formula, symmetry, theory, result
SrNiAgGe, "P4/nmm, No. 129", r²SCAN, atomic volume 21.9 Å^3/atom
FeNb2O6, "P42/mnm, No. 136", r2SCAN+U, m_e* (DOS) 2.2 m₀; effective density of states in the conduction band at 300 K 8.4e+19 per cm³; gap to the next-higher conduction band in the same spin channel 0.05 eV; effective mass (holes) 25 m₀; hole density-of-states effective mass 26 m₀; effective density of states in the valence band at 300 K 3.3e+21 per cm³